First-principles data

With DFT-PBEsol, we obtain for Sn substituting for Bi in InBi [P4/nmm] (1 in 16) an average DOS within approximately ±0.4 eV of the Fermi level of 0.388 states/eV per atom.